Calculated properties

Crystal  Space group  Method  Result
WFeCl₅  No. 12  r2SCAN+U  density 3.98 g/cm3; ΔE vs. competing phases 12 meV per atom
Zn₈Co₂Y₉  No. 65  r²SCAN  density 5.77 g/cm3; ΔE vs. competing phases 34 meV per atom; cohesive energy of the solid 3.38 eV atom⁻¹; DOS at the Fermi level 0.70 per eV per atom
Os₃La₄  No. 220  GGA-PBE  density 10.48 g/cm3; ΔE vs. competing phases 291 meV per atom; cohesive energy of the solid 5.86 eV atom⁻¹
CoLiF₄  No. 30  PBE+U  density 3.53 g/cm3
ZrSmSb  No. 139  r²SCAN  density 7.64 g/cm3; ΔE vs. competing phases 9 meV per atom; DOS at the Fermi level 0.96 per eV per atom
N₂S₆O₄  No. 1  r2SCAN+D4  density 2.19 g/cm3
InRh₆NdB₂  No. 225  r²SCAN  density 10.28 g/cm3; DOS at the Fermi level 0.643 per eV per atom
LaMn6SiO12  R-3  r²SCAN  density 5.63 g/cm3; ΔE vs. competing phases 62 meV per atom; cohesive energy of the solid 5.51 eV atom⁻¹; DOS at the Fermi level 0.03 per eV per atom
Ba₄As₃  No. 220  r2SCAN+rVV10  density 5.28 g/cm3; ΔE vs. competing phases 42 meV per atom; cohesive energy of the solid 3.91 eV atom⁻¹; DOS at the Fermi level 1.16 per eV per atom
FeLi₃Se₂I₂  No. 115  r2SCAN+rVV10  density 3.84 g/cm3; ΔE vs. competing phases 34 meV per atom; cohesive energy of the solid 3.29 eV atom⁻¹
WHfBa₂O₆  No. 225  r²SCAN  density 8.72 g/cm3; ΔE vs. competing phases 96 meV per atom; cohesive energy of the solid 6.64 eV atom⁻¹; DOS at the Fermi level 0.26 per eV per atom
Al₂B₂P₂O₁₁  No. 5  r²SCAN  density 1.74 g/cm3; cohesive energy of the solid 6.10 eV atom⁻¹
GaFe₃HfLu  No. 164  r²SCAN  density 10.59 g/cm3; ΔE vs. competing phases 68 meV per atom; cohesive energy of the solid 4.88 eV atom⁻¹; DOS at the Fermi level 0.36 per eV per atom
ZnRh₂Fe  No. 225  r²SCAN  density 10.24 g/cm3; cohesive energy of the solid 4.65 eV atom⁻¹; DOS at the Fermi level 0.375 per eV per atom
IrNi₂W  No. 59  r²SCAN  density 16.18 g/cm3; ΔE vs. competing phases 21 meV per atom; cohesive energy of the solid 6.25 eV atom⁻¹; DOS at the Fermi level 0.75 per eV per atom
MnCrO₅P  No. 15  r2SCAN+U  density 4.04 g/cm3
FeMnNaO₄  No. 7  r2SCAN+U  density 3.90 g/cm3; ΔE vs. competing phases 26 meV per atom
Lu2Pd4ZnSn  P4/mmm  GGA-PBE  density 10.89 g/cm3; ΔE vs. competing phases 21 meV per atom; cohesive energy of the solid 4.22 eV atom⁻¹; DOS at the Fermi level 0.49 per eV per atom
VAg₂KSe₄  No. 121  GGA-PBE  density 4.63 g/cm3; cohesive energy of the solid 3.27 eV atom⁻¹; DOS at the Fermi level 0.01 per eV per atom
SnNa₄O₄  No. 2  r²SCAN  density 3.42 g/cm3; ΔE vs. competing phases 26 meV per atom; cohesive energy of the solid 3.81 eV atom⁻¹
LiNa₃  No. 65  r²SCAN  density 0.94 g/cm3; cohesive energy of the solid 1.17 eV atom⁻¹; DOS at the Fermi level 0.45 per eV per atom
FeCoIrAl  P4/nmm  r²SCAN  density 11.05 g/cm3; ΔE vs. competing phases 74 meV per atom; cohesive energy of the solid 5.58 eV atom⁻¹; DOS at the Fermi level 0.12 per eV per atom
HfCoF₆  No. 166  r2SCAN+U  density 4.46 g/cm3
CoMgH₃  No. 221  r²SCAN  density 3.98 g/cm3; ΔE vs. competing phases 44 meV per atom; cohesive energy of the solid 2.90 eV atom⁻¹